formula & space group & theory & remark & result & measured \\
\hline
monoclinic PtCuTe4 & #10 & r2SCAN+rVV10 & - & E_f -0.2 eV per atom & - \\
LiTiIrAl & F-43m & r²SCAN & - & density ρ 8.11 g cm⁻³; decomposition energy (negative if stable) -59 meV atom⁻¹; cohesive energy per atom 5.03 eV per atom; Fermi-level density of states 0.80 per eV per atom & - \\
rhombohedral Sn2Al2SrLi2(10-17) surface & #166 & r²SCAN & - & E_vac − EF 4.0 eV & - \\
trigonal La4As2Br3 & #164 & vdW-DF-cx & - & E_f -1.7 eV per atom & - \\
HfZr2N4 & Pnma & r²SCAN & - & bulk modulus B 212 GPa & - \\
NaSn4S8 & F-43m & r2SCAN+rVV10 & - & Drude plasma frequency for E ∥ a 2.53 eV; b-axis plasma energy ħω_p 2.53 eV; ħω_p,c 2.53 eV; largest plasma energy ħω_p along any direction 2.53 eV & - \\
B2 CsBr & - & r²SCAN & - & density ρ 4.35 g cm⁻³ & density = 4.44 g/cm³ (cubic) \\
tetragonal Ga2Au2Sr(112) surface & #129 & r²SCAN & - & specific surface energy 0.8 J/m² & - \\
monoclinic WHg2O4 & #15 & r2SCAN+U & - & average volume per atom 16 Å³ per atom & - \\
MgZn4S5 & P3m1 & r2SCAN's bands fitted to HSE06's (with spin-orbit coupling) & - & Eg used (HSE06+SOC) 3.48 eV & - \\
orthorhombic VSnO4 & #65 & HSE06 & - & computed band gap 2.8 eV & - \\
tetragonal Al5Co2Ta & #139 & phonons alone in r2SCAN, at 300 K & - & r2SCAN electron mean free path at 300 K 42.5 nm & - \\
double perovskite TiMgLa2O6 & - & derived from AMSET without the carriers' screening of phonons (r2SCAN's bands fitted to HSE06's, with spin-orbit coupling), and from the phonons' Boltzmann equation (r2SCAN+U) & - & maximum p-type thermoelectric figure of merit at 300 K (calculated κL) 0.0262 & - \\
orthorhombic Bi2O5B & #36 & r2SCAN+rVV10 & with spin-orbit coupling & decomposition energy (negative if stable) 81 meV atom⁻¹ & - \\
Y2ZnTe & Cmcm & optB86b-vdW & - & density ρ 5.91 g cm⁻³; decomposition energy (negative if stable) 21 meV atom⁻¹; Fermi-level density of states 0.85 per eV per atom & - \\
Cu2TeSe3 & Cc & Slack's formula on r2SCAN's elastic constants & - & lattice thermal conductivity at 300 K from the Slack model 1.07 W/(m·K) & - \\
Ca2Cu2Ga & Immm & r2SCAN, with independent particles & - & k_film(193 nm) 1.37; n_film(193 nm) 0.99 & - \\
orthorhombic CoMn2(100) surface & #63 & r²SCAN & - & specific surface energy 2.2 J/m² & - \\
monoclinic Sr2K3SbO6 & #12 & r²SCAN & - & bulk modulus B 69 GPa & - \\
orthorhombic Sc4P3Se & #65 & phonons alone in r2SCAN, at 300 K & - & r2SCAN electron mean free path at 300 K, including any spin-orbit correction 15.7 nm; resistivity due to phonon scattering at 300 K, calculated with the r2SCAN functional and any correction for spin-orbit interaction 14.41 uOhm cm & - \\
tetragonal Sn2AlNb5(301) surface & #140 & r²SCAN & - & specific surface energy 2.1 J/m² & - \\
hexagonal FeSc6As2(11-21) surface & #189 & r2SCAN+rVV10 & - & specific surface energy 1.5 J/m² & - \\
orthorhombic Ce2K2S5 & #64 & r2SCAN+rVV10 & - & average volume per atom 25 Å³ per atom & - \\
monoclinic ScVO8Se2 & #14 & strained cells' stresses (r2SCAN) & - & longitudinal modulus M passed to AMSET 79 GPa & - \\
orthorhombic InCa2N & #63 & r2SCAN+rVV10 & - & median-to-maximum ratio of the plasma frequencies along the three principal axes 0.69; α_sol (flat surface) 52 %; light transmittance τv of a layer of thickness 10 nm under daylight illumination 41 %; plasmonic figure of merit −ε′/ε″ at 633 nm 0.00; optical reflectivity at a wavelength of 633 nm 47 %; reflectance contrast between polarisations at 633 nm 25 points & - \\
orthorhombic ZnBaGeSe4 & #40 & r²SCAN & without LO-TO splitting & maximum zone-center phonon frequency (no LO-TO splitting) 296 1/cm & - \\
stannite-type SnCoCu2S4 & - & r²SCAN & - & Js 0.00 T; energy by which FM order is favored over the best competing order -27 meV per magnetic atom & - \\
Ag2GaAlTe4 & I-4 & HSE06 & - & computed Eg^dir 1.61 eV; density ρ 5.54 g cm⁻³; decomposition energy (negative if stable) 1 meV atom⁻¹ & - \\
orthorhombic SnAu2Te2S & #36 & HSE06 & - & computed Eg^dir 0.18 eV; bandgap calculated with spin–orbit coupling (SOC) 0.06 eV & - \\
monoclinic Sn2CuAs3(11-1) surface & #9 & r²SCAN & - & specific surface energy 0.6 J/m² & - \\
cubic Fe11Si5 & #221 & r²SCAN & - & E_f -0.2 eV per atom & - \\
rhombohedral BiLuO3 & #161 & r²SCAN & - & phonon thermal conductivity κph in the direction where it is highest, from the Boltzmann equation with r2SCAN at 300 K 3.49 W/(m·K) & - \\